DFT results

Formula, Symmetry, Method, Result
V-phase Nb4Ni4Si7, -, r²SCAN, real relative permittivity (n² − k²) at 633 nm 2.4; imaginary part of the dielectric function at 633 nm 21
Sr2CaPt7Si2, "R-3m, #166", r²SCAN, shortest Pt–Si distance 2.38 Å; NN Pt–Pt separation 2.78 Å; shortest Ca–Si distance 3.24 Å; shortest Sr–Pt distance 3.29 Å